Computed values

pristine monoclinic HfO$_2$(-111), F atom (in F5W; bonded to W, and to Hf of the surface; F-W 2.13 Å, F-surface Hf 2.17 Å) of the adsorbed product of the step WF6 → WF5* + F*, surface concentration Γ = 0.76 nm⁻² / r2SCAN ΔSCF on r2SCAN+rVV10 geometries (remark: its lab check passed, but had no case like this; the product may have lower forms) / F 1s binding energy (referenced to the vacuum level of the adsorbate-free surface, calibrated to one measured line): 690.38 eV
adsorbate-free Pt(111), F atom (bonded to C; one of 6 alike) of intact adsorbed hexafluoroacetylacetone (enol), surface concentration Γ = 0.94 nm⁻² / PBEsol ΔSCF on r2SCAN+rVV10 geometries (remark: its lab check passed, but had no case like this) / F 1s binding energy (referenced to the Fermi level, calibrated to one measured line): 686.75 eV
AlN(0001), with three F for every four top Al atoms, surface F atom (bonded to Al; 0.1 Å below the adsorbate-free surface's top heavy atom; one of 4 alike) beside intact adsorbed acetic acid, coverage 1.00 per nm² / HSE06 ΔSCF on r2SCAN+rVV10 geometries (remark: its lab check passed, but had no case like this; the slab has an unscreened polarization field; the slab's own field lowers the top's lines by roughly 0.55 eV against the substrate's; a bond of the surface opens) / F 1s binding energy (referenced to the vacuum level of the adsorbate-free surface, calibrated to one measured line): 690.39 eV
Si$_4$O$_5$N$_2$/Si(001) interface, added F atom (bonded to 1 Si at 1.70 Å; 0.9 Å into the Si from the interface) at a regular Si-Si bond with added F (charge -1; 1.0 Å into the Si from the interface) in a stack / r2SCAN ΔSCF on HSE06 geometries (remark: atoms' shifts narrowly missed their lab check; one small model of the interface; atoms move off their sites; a bond of the stack has broken) / F 1s peak position in binding energy (zero at the Si VBM, one-point experimental calibration): 683.27 eV